First-principles data

At the r2SCAN level, Cl on O's site in amorphous InGaZnO4 (charge +1, as a chloride ion, with Cl bonded to In at 2.52 Å, Zn at 2.55 Å, In at 2.76 Å) (remark: a learned potential made the glass) shows a largest harmonic vibrational wavenumber with only the defect atoms free to move of 254 cm^-1 and a Bader effective charge of that Cl of -0.68 e.